DFT results

optB88-vdW//rev-vdW-DF2 gives AlH3* → AlH2* + H* on Al/Cu-terminated θ-CuAl2(101) (remark: this method puts whole depositions too far uphill) a reaction energy relative to isolated adsorbed species, without coadsorbate interactions of -0.04 eV.
r²SCAN+rVV10 gives the ligand transfer F* + Zn(acac)2 → acac* + ZnF(acac), which hands acac to the added Al atom (originally bonded to 5 F) on α-AlF3(01-12) with one extra AlF3 formula unit (A = 1.92 nm² per surface cell) (remark: the saddle covers only part of the step) a zero-point correction to the activation barrier from the adsorbed state of -0.02 eV and a ΔZPE of the transition state relative to the separated reactants of -0.02 eV.
HSE06 gives Ir on Si's site in α-quartz SiO2 [P3221] (charge -2, spin 1/2, about C1 symmetry, nucleus: O with 1 Si at 1.58 Å and 1 Ir at 1.99 Å, 1.99 Å from the atom with the most spin) a Fermi contact hyperfine coupling a_iso of ¹⁷O of 2.19 MHz, a ¹⁷O anisotropic hfi parameter (A∥ − a)/2 of -13.5 MHz, a quadrupolar coupling constant χ of oxygen-17 of 5.09 MHz, a quadrupole asymmetry parameter of 0.57, a spin density integrated over the atom's Voronoi cell of 0.078 electrons and a l = 1 component of the spin population in the atom's PAW sphere of 0.051 electrons.
HSE06 ΔSCF on r²SCAN geometries predicts that Ga_Al-Ge_Al in wurtzite aluminum nitride [P63mc] (charge +1, atom: Ge with 4 N at 1.87 to 1.88 Å, part of the defect) (remark: such values missed their lab check) has a Ge 2p XPS chemical shift vs. Ge on the Al site (q = +1) of -0.03 eV.
PBEsol gives W on Mo's site in a stack of monoclinic HfO2(010) between Mo(110) electrodes with 5.6 more O per nm² (in the electrode's outer plane at interface 1, at a site bonded to 9 Mo + 2 O, 9.4×10¹³ per cm²) (remark: one site in one model; not checked against measurements) a formation energy at the electrode's Fermi level (against bcc W and bcc Mo) of 0.25 eV.
LAK on r²SCAN geometries predicts that an O atom (bonded to 1 In and 3 Ga; 3.19 Å from the defect) at interstitial H (charge +1; as a hydroxyl; nearest metals Ga at 2.4 Å, In at 2.8 Å, Ga at 2.8 Å, Ga at 3.0 Å and In at 3.1 Å) in amorphous mixed oxide of indium, gallium and zinc in the atomic proportions 1:4:1 (remark: such values missed their lab check; a learned potential made the glass) has a C_Q (e²qQ/h) of ¹⁷O of 2.44 MHz.
r²SCAN+rVV10 predicts that one Cl2 molecule on free-standing monolayer h-BN with a 13-atom hole (the three rings about one B) whose 9 rim atoms each carry one H (in the van der Waals well) has a center-of-mass distance from the midplane of the sheet of 0.01 angstrom, a lateral offset d∥ of the centre of mass relative to the defect centre of 0.01 angstrom, a tilt of the molecule's axis away from the membrane normal of 3 °, a q_Bader(molecule) of 0.01 e, a shortest Cl(molecule)–H(sheet) distance of 3.01 angstrom and a molecular Cl-Cl bond length of 1.983 angstrom.
HSE06 predicts that F_C-Sc_Si in 4H-silicon carbide (4H polytype, charge +1, spin 1/2, on the hexagonal site of C and the quasi-cubic site of Si, about Cs symmetry, nucleus: F with 2 Si at 1.88 to 1.89 Å and 1 Sc at 2.12 Å, part of the defect, 2.66 Å from the atom with the most spin) (remark: in a test radical the isotropic part was over 25% off the all-electron value) has a ¹⁹F isotropic hyperfine interaction A_iso of 819 MHz and an axial component b of the fluorine-19 hyperfine interaction (A∥ = a_iso + 2b) of 80.2 MHz.